DFT results

Q: What does BEEF-vdW give for tetragonal ordered SrSe0.8Te0.2 in I4/m, no. 87?
A: The atomic volume is 33.3 Å3/atom.

Q: What does PBEsol give for trigonal ordered In1.5Ga0.5NAs in P3m1, no. 156?
A: The atomic volume is 20.0 Å3/atom.

Task: estimate the HSE06 result for BeHg3TeS3 in R3m.
Answer: atomic volume 24.7 Å3/atom

Task: estimate the PET-OMat-S (machine-learned potential) result for Hf2Pd3Ag in P4mm (+0.5% uniaxial strain along [001]).
Answer: atomic volume 17.6 Å3/atom

Q: What does GFN1-xTB (tight binding) give for WSSe in R3m (at 4 GPa)?
A: The atomic volume is 16.6 Å3/atom.

Q: What does PBEsol give for orthorhombic HfNi2Si2 in Fmmm, no. 69?
A: The atomic volume is 13.2 Å3/atom.

Q: What does PET-OMat-S (machine-learned potential) give for tetragonal CoPd8 in I4/mmm, no. 139?
A: The atomic volume is 14.9 Å3/atom.

Task: estimate the PBEsol result for tetragonal NaAlVO4 in I-4, no. 82.
Answer: atomic volume 14.6 Å3/atom

Task: estimate the r²SCAN+D3(BJ) result for ZrTe2 in R-3m (-2.4% uniaxial strain along [11-20]).
Answer: atomic volume 31.5 Å3/atom

Task: estimate the LDA result for orthorhombic ordered CsMg0.5Cd0.5As0.75P0.25 in Fmm2, no. 42.
Answer: atomic volume 28.1 Å3/atom

Task: estimate the PBEsol result for Zr2Hf2CoIrSi4 in C222.
Answer: atomic volume 16.5 Å3/atom

Task: estimate the HISS result for triclinic Au2In5Sn3 in P1, no. 1.
Answer: atomic volume 24.6 Å3/atom

Q: What does r²SCANh give for AlBP2 in R3m (-1% uniaxial strain along [0001])?
A: The atomic volume is 15.8 Å3/atom.

Task: estimate the HSE06 result for tetragonal SrNi2As2 in I4/mmm, no. 139.
Answer: atomic volume 17.4 Å3/atom

Q: What does SevenNet-l3i5 (machine-learned potential) give for tetragonal Fe3CoMn2 in P4/mmm, no. 123 (P = 2.5 GPa)?
A: The atomic volume is 10.8 Å3/atom.

Task: estimate the r²SCAN+D3(BJ)-ATM result for LiNbO3-type zinc metatitanate in R3c, no. 161 (-3% [0001] uniaxial strain).
Answer: atomic volume 10.0 Å3/atom

Q: What does PET-OMAD-S (machine-learned potential) give for tetragonal NbAg4 in I4/m, no. 87 (biaxial ε∥ = -3%, (001) plane)?
A: The atomic volume is 16.4 Å3/atom.

Task: estimate the TPSS result for trigonal ordered Ge0.75Si0.25 in P-3m1, no. 164.
Answer: atomic volume 22.7 Å3/atom

Q: What does r2SCAN give for hexagonal IrAl6Si2 in P-62m, no. 189?
A: The atomic volume is 15.9 Å3/atom.

Q: What does PBEsol give for In3P2As in P-3m1 (-1% uniaxial strain along [0001])?
A: The atomic volume is 21.0 Å3/atom.

Q: What does r²SCAN+rVV10 give for rhombohedral SrCaZrPbO6 in R3, no. 146 (-1.6% [1-100] uniaxial strain)?
A: The atomic volume is 13.8 Å3/atom.

Q: What does PBEsol give for tetragonal La5YIn2N2 in I4/mmm, no. 139?
A: The atomic volume is 25.3 Å3/atom.

Q: What does HSEsol+SOC give for trigonal ordered In0.25Ga0.75P0.75Sb0.25 in P3m1, no. 156?
A: The atomic volume is 23.1 Å3/atom.

Q: What does r2SCAN give for monoclinic KHI2 in C2/c, no. 15?
A: The atomic volume is 39.6 Å3/atom.